DFT-r2SCAN gives V$_2$W$_4$Mo$_3$ (No. 164) a states at the Fermi level per eV per atom of its element (V 3d) of 0.54, a states at the Fermi level per eV per atom of its element (W 5d) of 0.29 and a states at the Fermi level per eV per atom of its element (Mo 4d) of 0.32.
DFT-r2SCAN predicts that Ti$_5$CuSn$_3$ (No. 193) has a plasma frequency of 2.43 eV, a rms Fermi velocity of 2.51 ×10⁵ m/s, a resistivity times mean free path of 22.2 ×10⁻¹⁶ Ω m², a lowest plasma frequency of 1.86 eV, a highest plasma frequency of 3.29 eV and a resistivity times mean free path along best axis of 12.7 ×10⁻¹⁶ Ω m².